DFT results

At the a calculation of effective masses (r²SCAN on HSE06+D3's structure, without spin-orbit coupling) level, LuTeCl [Pmmn, no. 59] shows a hole effective mass in the lightest direction of 0.20 m_e, a maximum eigenvalue of the hole effective-mass tensor of 7.33 m_e, a splitting between the top two valence bands at the VBM of 0.95 eV, a smallest vertical gap to the next band up among states near the conduction band edge of 0.00 eV and a minimum energy spacing between the highest and second-highest valence bands near the band edge of 0.87 eV. According to DFT-r2SCAN, magnesium palladium silicide (Mg₂PdSi) [F-43m, no. 216] has an atomic volume of 16 Å³ per atom. According to r²SCAN+rVV10, Ba(BH₄)Br [R3m, no. 160] has a static ε_r of 8. According to r²SCAN+D4, TiGe₂TeF₆ [P1, no. 1] has a formation enthalpy of -2.4 eV per atom. According to DFT-r2SCAN, NaGaTe2 [I-42d] has an atomic volume of 34 Å³ per atom. According to DFT-r2SCAN, LaTc2P2 [I4/mmm] has an atomic volume of 18 Å³ per atom. At the the learned potential PET-MAD, at its own relaxed structure and not DFT's level, LiCa₃Ir₂Sn₃ intermetallic [P-62m, no. 189] shows a V_0 (MLIP-relaxed structure) of 22.61 Å³ per atom, an E_f (MLIP energies, MLIP-relaxed geometries) of -0.553 eV per atom and a machine-learned force field energy above the hull of competing phases at MLFF-optimised geometries of 106 meV atom⁻¹. According to phonons alone in r²SCAN, at 300 K, LiOs2Be7Si2 [R3m] has a mean free path of conduction electrons at 300 K with the r2SCAN meta-GGA of 6.9 nm. According to Boltzmann equation in r²SCAN, sodium zinc oxide (Na₂Zn₂O₃) [C2/m, no. 12] (temperature: 300) has an orientation-averaged phonon thermal conductivity at 300 K from r²SCAN Boltzmann transport calculations of 4.93 W m-1 K-1 and a r2SCAN BTE coherent share of κ_lat at 300 K of 6 %. According to DFT-r2SCAN, La3Ge2Cl [Immm] has a density of 5.55 g cm⁻³, a formation energy ΔE_cp relative to the most competing phases of -15 meV atom⁻¹ and a DOS at the Fermi level of 0.18 per eV per atom. At the r²SCAN+D4 level, Ge(SeO₃)₂ [Pa-3, no. 205] shows a formation enthalpy of -1.1 eV per atom. At the DFT-r2SCAN level, KSb2 [Fd-3m] shows an atomic volume of 32 Å³ per atom. According to DFT-PBEsol, Tc₂Pt intermetallic [R-3m, no. 166] has an ω_log of 20.5 meV, a defect-free London length λ_L of 35 nm, a coherence length ξ of the defect-free superconductor of 2812 nm and a λ_ep⟨(ħω)²⟩ of 190 meV². According to r²SCAN+rVV10, SrNH [Pnma] has a formation enthalpy of -0.9 eV per atom. At the DFT-HSE06 level, K₂GeBr₆ [Fm-3m, no. 225] shows a computed direct gap E_g^dir of 1.63 eV. At the DFT-r2SCAN level, rubidium silver niobium oxide (RbAgNb₂O₆) [R3m, no. 160] shows a formation enthalpy of -2.4 eV per atom.